At the DFT-HSE06 level, an oxygen divacancy (V_O–V_O) in baddeleyite-type HfO₂ (charge -1, spin 1/2, on the O site with 4 Hf at a mean 2.20 Å and the O site with 4 Hf at a mean 2.20 Å, about Ci symmetry, nucleus: O with 3 Hf at 2.05 to 2.10 Å, 2.05 Å from the atom with the most spin, mean of 2 alike) shows a principal component of A(¹⁷O) with the smallest absolute value of -0.92 MHz, an intermediate-magnitude principal value of the ¹⁷O hyperfine tensor of 3.43 MHz, a ¹⁷O principal hyperfine coupling constant (largest in magnitude) of 4.06 MHz and a core spin-polarisation contribution to A_iso(¹⁷O) of -0.09 MHz.
At the transition-state theory on HSE06-D3(BJ)//r2SCAN+rVV10 level, tricarbonyl(trimethylenemethane)ruthenium adsorbed on a full inhibitor layer of butylamine (bound by BuNH2 → C4H11N*; 1.7 per nm²), less one molecule per cell, on amorphous Si₃N₄ with 4.3 NH₂ and 4.3 NH per 100 Å² of surface (1.16 nm² of surface per supercell) (remark: not checked against measurements; one patch of a glass that a learned potential made; the slab has a lower form; with estimated vibrations) shows a kB T² d ln k_des/dT for molecular desorption at 250 °C of 0.70 eV, a log10 of the rate coefficient for molecular desorption in s⁻¹ at 150 °C of 9.2, a log10 of the rate coefficient for molecular desorption in s⁻¹ at 250 °C of 10.8 and a log10 of the rate coefficient for molecular desorption in s⁻¹ at 350 °C of 11.9.
At the rev-vdW-DF2//r2SCAN+rVV10 level, the reaction RuCp2 → Ru(C5H5)* + C5H5* (dissociative adsorption) on bare Ru(0001) (1.01 nm² cell) (remark: not checked against measurements) shows an energy change on going from the separated reactants to the product of -2.98 eV and a best-site reaction energy, separated reactants to product (best of the sites found) of -3.22 eV.
At the PBE0-D3(BJ)//ωB97X-D3(BJ) level, the product-side complex on the gas-phase ligand-exchange pathway from GaF₃ + TiCl₄ to GaClF₂ + TiCl₃F (S = 0) (remark: not checked against measurements) shows an enthalpy at 298 K with respect to the infinitely separated reactants of -158.1 kJ mol⁻¹.
At the PBEsol on r2SCAN+rVV10 geometries level, a self-supporting (110)-cut sheet of tetragonal anatase (I41/amd) TiO₂ made up of 18 layers of cations (unpassivated) (remark: not checked against measurements; these methods wrongly put other TiO2 phases below rutile) shows an energy with the rutile-structured bulk (P42/mnm) taken as zero of 147.6 meV per cation and an energy of the parent bulk crystal relative to bulk rutile (P42/mnm) of -63.4 meV per cation.
According to ωB97X-D3(BJ), the transition state for the gas-phase protolysis reaction SiH(CH₃)₃ + HCl → SiCl(CH₃)₃ + H₂ (on the singlet surface) has a bond-breaking Si···H distance of 1.77 Å, a Si-H Mayer bond order (breaking bond) of 0.35, a bond-breaking H···Cl distance of 1.80 Å, a H-Cl Mayer bond order (breaking bond) of 0.22, a distance between the Si and Cl atoms of the bond being made of 2.63 Å and a BO_Mayer(Si–Cl) of the forming bond of 0.49.
According to r2SCAN+rVV10, the 180° domain wall on (100) in polar orthorhombic (Pca21) Hf0.75Ce0.25O2 (with the tetragonal pattern kept and the polar layers shifted by half a cell, cations ordered with one Ce in each 12-atom cell) (remark: not checked against measurements) has a calculated E_gap (of a single domain, on the supercell's k-mesh) of 2.27 eV, a calculated E_gap (with the walls, on the supercell's k-mesh) of 2.26 eV, a VBM shift relative to a single domain of -0.02 eV and a conduction band edge relative to a single domain's of -0.03 eV.
According to HSE06 (relaxed in HSE06), a N₂_i molecule in a-In-Ga-Zn-O at an In:Ga:Zn atomic ratio of 2:3:1 (at a void-edge site hosting molecular N₂ at q = 0, neither N coordinated to a metal, EF = EC, N₂ gas reference) (remark: a learned potential made the glass; not checked against measurements; without dispersion; one site in one model) has a defect formation energy, q = 0 of 1.34 eV.